First-principles data

We ran DFT (LDA) on BaCaBi2O4I2 (Amm2) (remark: doubtful: it includes the strain energy of another functional's geometry) and found that its mixing energy relative to CaBiO<sub>2</sub>I and BaBiO<sub>2</sub>I in the Cmcm structure is 12.16 meV per atom.